formula	space group	method	result
trigonal S	P3₁21, no. 152	r²SCAN+rVV10	electron mass (in the ab plane) 2.7 m_e; electron mass (along c) 0.76 m_e
triclinic Ra₂Te₃	P1̄, no. 2	r²SCAN+rVV10	electron mass (at 3° from [11−1]) 0.10 m_e; electron mass (at 16° from [111]) 1.1 m_e; electron mass (along [1−10]) 6.6 m_e